First-principles data

With HSE06, we obtain for a vacancy of Hf in HfO2 in Pca21 (in its lowest form at each charge) (remark: not checked against measurements) a ΔE_form at ε_vol = -1.5% (hydrostatic), q = -2, EF at VBM of 111 meV, a ΔE_form at ε_vol = +1.5% (hydrostatic), q = -2, EF at VBM of -124 meV, a change in defect formation energy at -2% biaxial strain in the (001) plane for charge state -2, with the Fermi level at the VBM of -167 meV, a change in defect formation energy at +2% biaxial strain in the (001) plane for charge state -2, with the Fermi level at the VBM of -51 meV, a ΔE^f (q = -2, EF = Ev, σ ∥ [100], ε = -1%) of -84 meV and a ΔE^f (q = -2, EF = Ev, σ ∥ [100], ε = +1%) of 71 meV.
With HSE06, we obtain for substitutional phosphorus on the silicon site (P(Si)) in zircon (ZrSiO4) (ground-state structure at each charge state q) (remark: not checked against measurements) a ΔE_form at ε_vol = -1.5% (hydrostatic), q = -1, EF at VBM of 105 meV, a ΔE_form at ε_vol = +1.5% (hydrostatic), q = -1, EF at VBM of -117 meV, a change in defect formation energy at -2% biaxial strain in the (001) plane for charge state -1, with the Fermi level at the VBM of 31 meV, a change in defect formation energy at +2% biaxial strain in the (001) plane for charge state -1, with the Fermi level at the VBM of -76 meV, a ΔE_form (-1% strain, uniaxial stress ∥ [100], q = -1, EF at VBM, most stable orientation) of 3 meV and a ΔE_form (+1% strain, uniaxial stress ∥ [100], q = -1, EF at VBM, most stable orientation) of -14 meV.
With HSE06, we obtain for a lithium–lithium defect pair (Li(Zn)–Li(Zn)) in indium gallium zinc oxide in #10 (cation-ordered structure, lowest-energy configuration for each charge state) (remark: the pair may not be bound; not checked against measurements) a ΔE_form at ε_vol = -1.5% (hydrostatic), q = -2, EF at VBM of -111 meV, a ΔE_form at ε_vol = +1.5% (hydrostatic), q = -2, EF at VBM of 84 meV, a change in defect formation energy at -2% biaxial strain in the (001) plane for charge state -2, with the Fermi level at the VBM of 181 meV, a change in defect formation energy at +2% biaxial strain in the (001) plane for charge state -2, with the Fermi level at the VBM of -252 meV, a ΔE^f (q = -2, EF = Ev, σ ∥ [100], ε = -1%) of 22 meV and a ΔE^f (q = -2, EF = Ev, σ ∥ [100], ε = +1%) of -28 meV.
With HSE06, we obtain for a boron–arsenic defect pair (B(Si)–As(Si)) in diamond cubic elemental silicon in #227 (ground-state structure at each charge state q) a ΔEf (q = 0) at a hydrostatic volume change ΔV/V0 = -1.5% of -146 meV, a ΔEf (q = 0) at a hydrostatic volume change ΔV/V0 = +1.5% of 140 meV, a change in defect formation energy at -2% biaxial strain in the (001) plane, most favorable orientation, charge state 0 of -248 meV, a change in defect formation energy at +2% biaxial strain in the (001) plane, most favorable orientation, charge state 0 of 231 meV, a ΔE_form (-1% strain, uniaxial stress ∥ [110], q = 0, most stable orientation) of -59 meV and a ΔE_form (+1% strain, uniaxial stress ∥ [110], q = 0, most stable orientation) of 53 meV.
Calculations on Re on Ga's site in wurtzite GaN in P63mc (in its lowest form at each charge) with HSE06 (remark: not checked against measurements) yield a ΔEf (q = 0) at a hydrostatic volume change ΔV/V0 = -1.5% of 79 meV, a ΔEf (q = 0) at a hydrostatic volume change ΔV/V0 = +1.5% of -77 meV, a formation energy at -2% (001) biaxial strain relative to the unstrained crystal, q = 0 of 246 meV, a formation energy at +2% (001) biaxial strain relative to the unstrained crystal, q = 0 of -232 meV, a ΔE_form (-1% strain, uniaxial stress ∥ [100], q = 0, most stable orientation) of 40 meV and a ΔE_form (+1% strain, uniaxial stress ∥ [100], q = 0, most stable orientation) of -42 meV.
Calculations on a vacancy–silicon defect pair (V(Al)–Si(Al)) in w-aluminium nitride (ground-state structure at each charge state q) with HSE06 (remark: not checked against measurements) yield a ΔEf (q = 0) at a hydrostatic volume change ΔV/V0 = -1.5% of 1 meV, a ΔEf (q = 0) at a hydrostatic volume change ΔV/V0 = +1.5% of -16 meV, a formation energy at -2% (001) biaxial strain relative to the unstrained crystal, q = 0 of -29 meV, a formation energy at +2% (001) biaxial strain relative to the unstrained crystal, q = 0 of -90 meV, a ΔE_form (-1% strain, uniaxial stress ∥ [100], q = 0, most stable orientation) of -20 meV and a ΔE_form (+1% strain, uniaxial stress ∥ [100], q = 0, most stable orientation) of -37 meV.
Calculations on substitutional rhodium on the silicon site (Rh(Si)) in 4H-carborundum in #186 (ground-state structure at each charge state q) with HSE06 (remark: not checked against measurements) yield a ΔE_form at ε_vol = -1.5% (hydrostatic), q = +1, EF at VBM of 91 meV, a ΔE_form at ε_vol = +1.5% (hydrostatic), q = +1, EF at VBM of -87 meV, a change in defect formation energy at -2% biaxial strain in the (001) plane for charge state +1, with the Fermi level at the VBM of 292 meV, a change in defect formation energy at +2% biaxial strain in the (001) plane for charge state +1, with the Fermi level at the VBM of -117 meV, a ΔE_form (-1% strain, uniaxial stress ∥ [100], q = +1, EF at VBM, most stable orientation) of 108 meV and a ΔE_form (+1% strain, uniaxial stress ∥ [100], q = +1, EF at VBM, most stable orientation) of -7 meV.
With HSE06, we obtain for an oxygen interstitial (O(i)) in beta-gallia in #12 (ground-state structure at each charge state q) (remark: not checked against measurements) a ΔE_form at ε_vol = -1.5% (hydrostatic), q = -2, EF at VBM of 167 meV, a ΔE_form at ε_vol = +1.5% (hydrostatic), q = -2, EF at VBM of -165 meV, a ΔE^f (q = -2, EF = Ev, σ ∥ [100], ε = -1%) of -99 meV and a ΔE^f (q = -2, EF = Ev, σ ∥ [100], ε = +1%) of 98 meV.
With PBEsol, we obtain for a substitutional aluminum impurity (Al(Au)) in fcc gold (remark: this method missed its lab check) a change in defect formation energy at -1.5% volumetric strain under hydrostatic deformation of -35 meV, a change in defect formation energy at +1.5% volumetric strain under hydrostatic deformation of 31 meV, a strain-induced change in formation energy, (111) biaxial strain of -2% of -79 meV, a strain-induced change in formation energy, (111) biaxial strain of +2% of -19 meV, a strain-induced shift in formation energy, uniaxial stress along [100], ε = -1% of -7 meV and a strain-induced shift in formation energy, uniaxial stress along [100], ε = +1% of -3 meV.
Calculations on substitutional selenium on the oxygen site (Se(O)) in bixbyite indium sesquioxide in #206 (ground-state structure at each charge state q) with HSE06 (remark: not checked against measurements) yield a ΔEf (q = 0) at a hydrostatic volume change ΔV/V0 = -1.5% of 293 meV, a ΔEf (q = 0) at a hydrostatic volume change ΔV/V0 = +1.5% of -287 meV, a change in defect formation energy at -2% biaxial strain in the (001) plane, most favorable orientation, charge state 0 of 298 meV, a change in defect formation energy at +2% biaxial strain in the (001) plane, most favorable orientation, charge state 0 of -461 meV, a ΔE_form (-1% strain, uniaxial stress ∥ [110], q = 0, most stable orientation) of 12 meV and a ΔE_form (+1% strain, uniaxial stress ∥ [110], q = 0, most stable orientation) of -133 meV.
With HSE06, we obtain for Pt on Mg's site in MgO in Fm-3m (in its lowest form at each charge) (remark: not checked against measurements) a ΔE_form at ε_vol = -1.5% (hydrostatic), q = +2, EF at VBM of 78 meV, a ΔE_form at ε_vol = +1.5% (hydrostatic), q = +2, EF at VBM of -74 meV, a formation energy shift for q = +2 at EF = EV under -2% in-plane biaxial strain on (001), energetically preferred orientation of 250 meV, a formation energy shift for q = +2 at EF = EV under +2% in-plane biaxial strain on (001), energetically preferred orientation of -80 meV, a ΔE_form (-1% strain, uniaxial stress ∥ [110], q = +2, EF at VBM, most stable orientation) of 98 meV and a ΔE_form (+1% strain, uniaxial stress ∥ [110], q = +2, EF at VBM, most stable orientation) of 57 meV.
With HSE06, we obtain for a nitrogen–nitrogen defect pair (N(O)–N(O)) in hexagonal lanthanum(III) oxide in #164 (ground-state structure at each charge state q) (remark: the supercell may bias an open shell's anisotropy; not checked against measurements) a ΔE_form at ε_vol = -1.5% (hydrostatic), q = +2, EF at VBM of 183 meV, a ΔE_form at ε_vol = +1.5% (hydrostatic), q = +2, EF at VBM of -185 meV, a change in defect formation energy at -2% biaxial strain in the (001) plane for charge state +2, with the Fermi level at the VBM of 296 meV, a change in defect formation energy at +2% biaxial strain in the (001) plane for charge state +2, with the Fermi level at the VBM of -140 meV, a ΔE_form (-1% strain, uniaxial stress ∥ [100], q = +2, EF at VBM, most stable orientation) of 72 meV and a ΔE_form (+1% strain, uniaxial stress ∥ [100], q = +2, EF at VBM, most stable orientation) of -3 meV.